When an O atom (bonded to 1 In, 1 Ga and 1 Zn; 3.92 Å from the defect) at an O vacancy (charge 0; the missing O was bonded to 1 In and 2 Ga; nearest metals Ga at 1.6 Å, Ga at 1.6 Å, In at 2.9 Å, Ga at 3.1 Å and Zn at 3.1 Å) in amorphous In-Ga-Zn oxide (In:Ga:Zn = 1:2:1) is calculated with r²SCAN (remark: not checked against measurements; a learned potential made the glass; with the core hole its sign may differ), the O 1s binding energy shift in the initial-state approximation, relative to the O mean in the pristine film is -0.78 eV and the change in the atom's initial-state O 1s binding energy on introducing the defect is -0.24 eV.
When an O atom (bonded to 2 In and 1 Ga; 3.01 Å from the defect) at an O vacancy holding one H (charge +1; as H on metal; the missing O was bonded to 3 Ga; nearest metals Ga at 1.7 Å, Ga at 2.0 Å, Ga at 2.3 Å, Ga at 3.3 Å and In at 3.5 Å) in a-InGaO (In:Ga = 1:1) is calculated with r²SCAN (remark: not checked against measurements; a learned potential made the glass; without the cell's charged background, about 0.2 eV higher per unit of positive charge; with the core hole its sign may differ), the O 1s binding energy shift in the initial-state approximation, relative to the O mean in the pristine film is -0.12 eV and the change in the atom's initial-state O 1s binding energy on introducing the defect is 0.24 eV.
When an O atom (bonded to 1 In, 1 Ga and 1 Zn; 3.78 Å from the defect) at an O vacancy (charge 0; the missing O was bonded to 3 In; nearest metals In at 1.9 Å, In at 1.9 Å, In at 2.3 Å, Zn at 3.5 Å and Zn at 3.5 Å) in amorphous In-Ga-Zn-O (In:Ga:Zn = 3:1:2) is calculated with r²SCAN (remark: not checked against measurements; a learned potential made the glass; with the core hole its sign may differ), the O 1s binding energy shift in the initial-state approximation, relative to the O mean in the pristine film is 0.23 eV and the change in the atom's initial-state O 1s binding energy on introducing the defect is 0.03 eV.
When an O atom (bonded to 2 In and 2 Zn; 3.19 Å from the defect) at two interstitial H from a split H2 (charge 0; as one H on metal and a hydroxyl; the metals nearest to either H are Zn at 1.6 Å, Zn at 2.3 Å, Zn at 2.4 Å, Zn at 2.4 Å and Zn at 2.6 Å) in a-InZnO (In:Zn = 1:3) is calculated with r²SCAN (remark: not checked against measurements; a learned potential made the glass; with the core hole its sign may differ), the O 1s binding energy shift in the initial-state approximation, relative to the O mean in the pristine film is 0.07 eV and the change in the atom's initial-state O 1s binding energy on introducing the defect is -0.10 eV.
When an O atom (of a hydroxyl; neighbours In at 2.20 Å (which has 5 O), In at 2.32 Å (6 O), In at 2.41 Å (6 O); H at 1.027 Å; 1.03 Å from the defect) at an O vacancy holding two H (charge +2; as one H on metal and a hydroxyl; the missing O was bonded to 2 In and 2 Zn; nearest metals Zn at 2.2 Å, In at 2.2 Å, Zn at 2.3 Å, In at 2.6 Å and In at 2.9 Å) in a-InZnO (In:Zn = 2:1) is calculated with r²SCAN (remark: not checked against measurements; a learned potential made the glass; includes a lasting rearrangement of the glass; without the cell's charged background, about 0.2 eV higher per unit of positive charge; with the core hole its sign may differ), the O 1s binding energy shift in the initial-state approximation, relative to the O mean in the pristine film is 0.67 eV and the change in the atom's initial-state O 1s binding energy on introducing the defect is 0.64 eV.
When an O atom (bonded to 3 In and 1 Zn; 2.46 Å from the defect) at interstitial H (charge +1; as a hydroxyl; nearest metals Zn at 2.5 Å, In at 2.6 Å, Zn at 2.6 Å, Zn at 2.6 Å and In at 3.0 Å) in a-InZnO (In:Zn = 1:2) is calculated with r²SCAN (remark: not checked against measurements; a learned potential made the glass; includes a lasting rearrangement of the glass; without the cell's charged background, about 0.2 eV higher per unit of positive charge; with the core hole its sign may differ), the O 1s binding energy shift in the initial-state approximation, relative to the O mean in the pristine film is -0.07 eV and the change in the atom's initial-state O 1s binding energy on introducing the defect is -0.16 eV.
We ran r²SCAN on an O atom (bonded to 3 In; 2.91 Å from the defect) at an O vacancy (charge 0; the missing O was bonded to 4 In; nearest metals In at 1.9 Å, In at 2.3 Å, In at 2.6 Å, In at 2.6 Å and In at 2.8 Å) in amorphous In-Ga-Zn oxide (In:Ga:Zn = 3:1:1) (remark: not checked against measurements; a learned potential made the glass; it may ionize in a larger cell; with the core hole its sign may differ) and found that its O 1s binding energy shift in the initial-state approximation, relative to the O mean in the pristine film is 0.04 eV and its change in the atom's initial-state O 1s binding energy on introducing the defect is 0.23 eV.
We ran r²SCAN on an O atom (bonded to 2 In and 1 Ga; to 3 In and 1 Ga without the defect; 3.68 Å from the defect) at an O vacancy holding two H (charge +2; as one H on metal and a hydroxyl; the missing O was bonded to 2 In and 1 Ga; nearest metals Ga at 1.9 Å, In at 2.2 Å, In at 2.2 Å, In at 3.4 Å and In at 3.7 Å) in a-InGaO (In:Ga = 2:1) (remark: not checked against measurements; a learned potential made the glass; without the cell's charged background, about 0.2 eV higher per unit of positive charge; with the core hole its sign may differ) and found that its O 1s binding energy shift in the initial-state approximation, relative to the O mean in the pristine film is 0.07 eV and its change in the atom's initial-state O 1s binding energy on introducing the defect is 0.04 eV.
We ran r²SCAN on an O atom (bonded to 2 Ga and 1 Zn; 2.91 Å from the defect) at an O vacancy with one H 2.5 Å away (charge -1; as H on metal; the missing O was bonded to 2 In and 2 Zn; the metals nearest to the vacant site are In at 1.7 Å, Zn at 1.8 Å, In at 2.1 Å, Zn at 2.3 Å and Ga at 3.4 Å) in low-density non-crystalline InGaZnO4 (mass density 5.24 g/cm³) (remark: not checked against measurements; a learned potential made the glass; it may ionize in a larger cell; metals trap two of the electrons, and in HSE06 such forms are almost never as stable as charge +1; without the cell's charged background, about 0.2 eV higher per unit of positive charge; with the core hole its sign may differ) and found that its O 1s binding energy shift in the initial-state approximation, relative to the O mean in the pristine film is -0.85 eV and its change in the atom's initial-state O 1s binding energy on introducing the defect is -0.24 eV.
We ran r²SCAN on an O atom (bonded to 1 In and 2 Ga; 3.52 Å from the defect) at an O vacancy with one H 2.3 Å away (charge -1; as H on metal; the missing O was bonded to 1 In and 3 Ga; the metals nearest to the vacant site are Ga at 1.6 Å, Ga at 1.7 Å, Ga at 2.3 Å, In at 2.7 Å and Ga at 3.3 Å) in a-InGaO (In:Ga = 1:2) (remark: not checked against measurements; a learned potential made the glass; metals trap two of the electrons, and in HSE06 such forms are almost never as stable as charge +1; without the cell's charged background, about 0.2 eV higher per unit of positive charge; with the core hole its sign may differ) and found that its O 1s binding energy shift in the initial-state approximation, relative to the O mean in the pristine film is -0.16 eV and its change in the atom's initial-state O 1s binding energy on introducing the defect is -0.55 eV.
We ran r²SCAN on an O atom (bonded to 2 In and 1 Ga; 4.00 Å from the defect) at an O vacancy (charge 0; the missing O was bonded to 1 In and 2 Ga; nearest metals Ga at 1.3 Å, In at 1.9 Å, Ga at 2.0 Å, Zn at 3.3 Å and Ga at 3.4 Å) in amorphous In-Ga-Zn-O (In:Ga:Zn = 1:4:1) (remark: not checked against measurements; a learned potential made the glass; with the core hole its sign may differ) and found that its O 1s binding energy shift in the initial-state approximation, relative to the O mean in the pristine film is -0.10 eV and its change in the atom's initial-state O 1s binding energy on introducing the defect is -0.12 eV.
When an O atom (bonded to 2 In and 2 Ga; 3.88 Å from the defect) at interstitial H (charge +1; as a hydroxyl; nearest metals Ga at 2.4 Å, In at 2.5 Å, In at 2.8 Å, In at 2.9 Å and In at 3.0 Å) in amorphous In-Ga-Zn oxide (In:Ga:Zn = 3:2:1) is calculated with r²SCAN (remark: not checked against measurements; a learned potential made the glass; without the cell's charged background, about 0.2 eV higher per unit of positive charge; with the core hole its sign may differ), the O 1s binding energy shift in the initial-state approximation, relative to the O mean in the pristine film is 0.15 eV and the change in the atom's initial-state O 1s binding energy on introducing the defect is 0.03 eV.